Computed values

## CaAu (Pnma, orthorhombic)
DFT-r2SCAN results
bulk modulus K: 54 GPa

## DyCr2Ge2 (I4/mmm, tetragonal)
DFT-r2SCAN results
bulk modulus K: 95 GPa

## MnTeS4 (P2/m, monoclinic)
r2SCAN+rVV10 results
bulk modulus K: 35 GPa

## ordered Hf1.5Zr0.5InC (P3m1, trigonal)
DFT-r2SCAN results
bulk modulus K: 136 GPa

## Ba8In2P (C2/m, monoclinic)
DFT-r2SCAN results
bulk modulus K: 12 GPa

## Ca2PdCu (P21/m)
DFT-r2SCAN results
bulk modulus K: 46 GPa

## Sr4Au3Sn (Pmm2, orthorhombic)
DFT-r2SCAN results
bulk modulus K: 39 GPa

## NdFe4Al8 (I4/mmm, tetragonal)
DFT-r2SCAN results
bulk modulus K: 109 GPa

## Ba2Zn3InGe4 (P-4m2, tetragonal)
DFT-r2SCAN results
bulk modulus K: 58 GPa

## KMo3Se3 (P6_3/m, hexagonal)
DFT-r2SCAN results
bulk modulus K: 35 GPa

## Ca3PCl3 (Pm-3m, cubic)
r2SCAN+rVV10 results
bulk modulus K: 46 GPa

## BaIr2B2 (I4/mmm, tetragonal)
DFT-r2SCAN results
bulk modulus K: 110 GPa

## Cs2LiY(BH4)6 (Fm-3)
DFT-r2SCAN results
bulk modulus K: 20 GPa

## Ti3Ir3Ge2Si (P-62m, hexagonal)
DFT-r2SCAN results
bulk modulus K: 220 GPa

## Hf2TaSe6 (C2/m)
r2SCAN+rVV10 results
bulk modulus K: 37 GPa

## TlGa(SeO4)2 (C2/m, monoclinic)
DFT-r2SCAN results
bulk modulus K: 39 GPa

## 2H-NbS2 (P6_3/mmc, hexagonal)
r2SCAN+rVV10 results
bulk modulus K: 51 GPa
measured: NbS2 (phase not stated): bulk modulus = 57 GPa

## ScCr(BO3)2 (R-3, rhombohedral)
r2SCAN+U results
bulk modulus K: 194 GPa

## YPd2Sn (P6_3/mmc, hexagonal)
DFT-r2SCAN results
bulk modulus K: 115 GPa

## NaGdTiO4 (Pbcm, orthorhombic)
DFT-r2SCAN results
bulk modulus K: 118 GPa

## K2S3O6 (Pnma)
DFT-r2SCAN results
bulk modulus K: 19 GPa

## VW (Imma)
DFT-r2SCAN results
bulk modulus K: 254 GPa

## C10H10Br2O2 (Cc, monoclinic)
r2SCAN+rVV10 results
bulk modulus K: 12 GPa

## CdGaON (Pca21)
DFT-r2SCAN results
bulk modulus K: 148 GPa